{"compound": "Li3SnGe2", "space_group": "Cmcm, no. 63", "method": "r²SCAN", "width of the hyperbolic range of photon energy [eV]": 1.57, "chroma C*": 2, "lightness L*": 81, "redness a*": 0.00, "yellowness b*": -2, "least plasma energy over polarisations [eV]": 3.30}
{"compound": "Lu2ScO3", "space_group": "Pmmn, no. 59", "method": "r²SCAN", "magnetic moment [μB/atom]": 0.0}
{"compound": "Ti6Be2BC6", "space_group": "R-3m, no. 166", "system": "(0001)-oriented surface", "method": "PBEsol", "work function [eV]": 4.3}
{"compound": "α-SrCN2", "method": "an optimally tuned hybrid with spin-orbit coupling", "calculated band gap [eV]": 6.3}
{"compound": "NiSn(BO3)2", "space_group": "R-3, no. 148", "method": "r2SCAN+U", "density [g/cm³]": 5.17, "energy above competing phases [meV/atom]": -30}
{"compound": "CsI2Cl5", "space_group": "P-1", "method": "r2SCAN+rVV10", "bulk modulus [GPa]": 13}
{"compound": "Cu3TaTe2Se2", "space_group": "F-43m, no. 216", "system": "temperature: 900, bands: hse06, carriers: electrons, doping: 19", "method": "strained cells' levels (r2SCAN, without spin-orbit coupling)", "electrons' deformation potential [eV]": 1.9}
{"compound": "PbTa2O6", "space_group": "C2/c, no. 15", "method": "r²SCAN", "lattice thermal conductivity along a at 300 K by the Boltzmann equation in r2SCAN [W/(m K)]": 3.19, "lattice thermal conductivity along b at 300 K by the Boltzmann equation in r2SCAN [W/(m K)]": 3.86, "lattice thermal conductivity along c at 300 K by the Boltzmann equation in r2SCAN [W/(m K)]": 4.84, "free path beyond which half of the heat is carried at 300 K by the Boltzmann equation in r2SCAN [nm]": 25.9, "mean lattice thermal conductivity with one isotope of each element at 300 K by the Boltzmann equation in r2SCAN [W/(m K)]": 3.98, "share of the heat-carrying phonons' scattering that is by four-phonon collisions at 300 K by the Boltzmann equation in r2SCAN [%]": 8.7}